DFT results

Pd2Ni, (001) film, about 12 Å thick ({110} on the underlying cubic axes), with Rh for the outermost Pd | DFT-LDA | calculated band gap E_g: 0.00 eV
lead tetroxide in Pbam, Lu(Pb) defect (site 2 of 2), 1 out of 12 | r2SCAN+rVV10 | substitution energy E_sub: -4.49 eV
Rh7V in Fm-3m, Vac(Rh)^{0} defect (next to 10 Rh and 2 V), simulation box of 32 atoms | HSE06 hybrid DFT | density of states within about 0.4 eV of the Fermi energy: 0.791 states/eV per atom
AuNi, (001)-oriented film, approximately 14 Å thick, with Cu on the outermost Au sites | optB86b-vdW | total magnetic moment per atom: 0.19 μ_B/atom
AlPtCoIr(110) slab in P4mm, 3.9 Å thick layer | SCAN+rVV10 (remark: doubtful: it includes the strain energy of another functional's geometry) | γ_surf: 2.45 J/m2
strontium metatantalate in Pnma | GW (G0W0 from HSE06) | calculated largest gap near E_F: 5.274 eV | calculated electronic gap between occupied and empty levels: 5.274 eV [measured: band gap 4.4 eV (orthorhombic)]
Al5NiY in P4/mmm, Hf(Y) defect, Hf doping level: 16.7% | HSE06 hybrid DFT | density of states within about 0.4 eV of the Fermi energy: 0.264 states/eV per atom
Bi2ZnO6(11-20) slab in P-31m, 8.2 Å thick layer | r2SCAN+D3(BJ) | CBM depth below vacuum: 7.02 eV